Calculated properties

Formula; Space group; System; Theory; Remark; Result
otherwise H-terminated Si(110); -; band of the bend of SiH bonded to Ge and two Si (2 modes per cell) at the reacting site after the step Br* + H* → HBr(g) (at two bonded surface atoms (Ge-Br and Ge-H)), 1.3 nm² cell; r²SCAN+rVV10; the product may have lower forms; "harmonic wavenumber of the band's lowest mode 609 cm-1; harmonic wavenumber of the band's highest mode 642 cm-1"
CdSe; F-43m; in tension along [110], other stresses relaxed; r2SCAN meta-GGA; -; "true tensile stress (at 1% tensile strain) 0.43 GPa; true tensile stress (at 2.5% tensile strain) 1.06 GPa; true tensile stress (at 5% tensile strain) 2.03 GPa; true tensile stress (at 7.5% tensile strain) 2.90 GPa; true tensile stress (at 10% tensile strain) 3.65 GPa; true tensile stress (at 12.5% tensile strain) 4.27 GPa"
O/TiN(111) (1 ML in bulk-continuation N sites, 1/3 of the O present as OH); -; "surface O atom (bonded to 3 Ti, and to Si of the adsorbate; 0.2 Å above the adsorbate-free surface's top heavy atom) beside the adsorbed product of the step O-H* + Si2Cl6 → O-Si(SiCl3)Cl2* + HCl (SiCl3 = trichlorosilyl), coverage 1.08 per nm²"; r²SCAN+rVV10; "an idealized termination; the product may have lower forms"; "shortest bond length O-Ti 2.19 Å; longest bond length O-Ti 2.24 Å; bond length O-Si (to the adsorbate) 1.64 Å"
theta-Al2O3; C2/m; F on O's site next to N on O's site, charge +1, spin 1/2, on the O site with 3 Al at a mean 1.83 Å and the O site with 3 Al at a mean 1.79 Å, about C1 symmetry, nucleus: F with 2 Al at 1.80 to 2.09 Å, part of the defect, 2.79 Å from the atom with the most spin; r²SCAN on HSE06 geometries; -; net spin on the atom (in its Voronoi cell) 0.003 electrons
aqueous reaction C6H16Si4 (SMILES C1[SiH]2C[SiH]3C[SiH]1C[SiH](C2)C3) + H2O → C6H18OSi4 (SMILES C[SiH]1C[SiH]2C[SiH](O)C[SiH](C1)C2); -; undissociated molecules at 1 mol/L in pure water, no explicit solvent; PBE0-D3(BJ)/SMD//B3LYP-D4; checked against only a few measurements; Gibbs energy of reaction at 25 °C -48.8 kJ/mol
gaseous In(NH2); -; name: amidoindium; G0W0@ωB97X-D3(BJ)//ωB97X-D3(BJ); -; binding energy of occupied level 1 (counted from the highest, with levels of like energy grouped) 8.7 eV
reaction N2H4* → 2 NH2* on Ir(111) precovered with 1.9 hfac per nm²; -; 1.61 nm² cell, hfac: hexafluoroacetylacetonate; rev-vdW-DF2; "this method missed its lab check on clean surfaces' barriers; the layer rearranges into a higher form than its reference, and a lower one may exist; the barrier may be too low, as DFT didn't follow the whole path"; reverse activation barrier from the separately adsorbed products 1.28 eV
bare wurtzite ZnO(10-10); -; ordered monolayer of the thiol C7H8S (R-SH → RS* + H*, R = benzyl, H* on a surface anion), 2.39 molecules per nm², 2 per cell; rev-vdW-DF2; this kind of calculation missed its lab check; monolayer thickness (from the uncoated surface's top atom to the molecules', not counting H) 4.3 Å